At the ωB97X-D3(BJ) level, the transition structure for formation of AlH3 and SiH3Cl via gas-phase ligand exchange of AlH2Cl with SiH4 (reaction path with 2S+1 = 1) shows a r(Al–Cl) for the bond being broken of 2.26 Å, an order of the breaking aluminum-chlorine bond from Mayer analysis of 0.66, a r(Si–H) for the bond being broken of 1.71 Å, an order of the breaking silicon-hydrogen bond from Mayer analysis of 0.46, an Al···H separation in the nascent bond of 1.67 Å and a Mayer bond order of the forming Al-H bond of 0.46. According to ωB97X-D3(BJ), an intermediate complex in the gas-phase insertion reaction of AlCl3 with GeH2 forming Al(GeH2Cl)Cl2 (singlet, with both the reactant and the product bonds) has a d(Al–Cl) for the bond broken by the reaction of 2.29 Å, a Mayer bond order of the Al–Cl bond broken in the reaction of 0.69, an Al-Ge internuclear distance for the bond formed in going from reactants to products of 2.41 Å, a Mayer bond order (MBO) of the Al–Ge bond created during the reaction of 0.78, a Ge-Cl internuclear distance for the bond formed in going from reactants to products of 2.40 Å and a Mayer bond order (MBO) of the Ge–Cl bond created during the reaction of 0.56.